Computed values

* tetragonal HfTiZr2O8 in I-42m, (001) in-plane biaxial strain of +2.25%, no out-of-plane cell relaxation: DFT-PBEsol static dielectric constant ε_0 46
* hexagonal MnNBr in P-6m2: DFT (LDA) (remark: not the ground state) ΔE_f -0.1 eV atom⁻¹